orthorhombic In4AlP4Sb [Imm2], -0.75% uniaxial deformation along [010]
functional: DFT (PBEsol)
remark: without LO-TO splitting
top optical phonon: 388 cm-1